Computed values

crystal  system  theory  remark  result
amorphous In-Ga-Zn oxide (In:Ga:Zn = 4:1:1)  O atom (bonded to 4 In at 2.12 to 2.26 Å), defect-free, quenched sample 5  r²SCAN with semicore states  such values missed their lab check; a learned potential made the glass  C_Q(¹⁷O) 2.33 MHz
a-InGaO (In:Ga = 1:2)  O atom (bonded to 1 In and 2 Ga at 1.77 to 2.10 Å), defect-free, quenched sample 5  LAK on r²SCAN geometries  such values missed their lab check; a learned potential made the glass  C_Q(¹⁷O) 3.91 MHz
amorphous In-Ga-Zn oxide (In:Ga:Zn = 2:1:3)  O atom (bonded to 2 In, 1 Ga and 1 Zn; 3.82 Å from the defect) at an O vacancy holding one H (charge -1; as H on metal; the missing O was bonded to 3 In; nearest metals In at 2.1 Å, In at 2.6 Å, In at 2.6 Å, Ga at 2.6 Å and Ga at 3.1 Å)  r2SCAN  such values missed their lab check; a learned potential made the glass; the structure isn't a minimum in HSE06; it may ionize in a larger cell; metals trap two of the electrons, and in HSE06 such forms are almost never as stable as charge +1  C_Q(¹⁷O) 1.83 MHz; η (EFG) 0.84
a-InGaO (In:Ga = 1:5)  O atom (bonded to 4 Ga at 1.90 to 2.13 Å), defect-free, quenched sample 5  LAK on r²SCAN geometries  such values missed their lab check; a learned potential made the glass  C_Q(¹⁷O) -2.71 MHz